| Compound | Space group | Case | Method | Remark | Result |
|---|---|---|---|---|---|
| (110) tetragonal FeNi$_{2}$ surface | I4/mmm, tetragonal | slab thickness = 3.5 Å | r2SCAN+rVV10 | doubtful: it includes the strain energy of another functional's geometry | surface energy σ 2.75 J/m^2 |
| (110) cubic TaVRuAl surface | F$\bar{4}$3m, cubic | slab thickness = 6.6 Å | v2-sregTM | - | net magnetization 0.46 μB per atom |
| rhombohedral In$_{3}$Ga$_{2}$AlN$_{6}$ | R3, rhombohedral | silicon replacing gallium (Si$_{Ga}$) (site 1 of 2), 1 of 4 replaced | SevenNet-l3i5 (machine-learned potential) | - | substitution energy E$_{sub}$ -0.84 eV |
| MgScZn3 | Cmcm | (001) surface, 4.3 Å film | WC | - | workfunction 4.02 eV |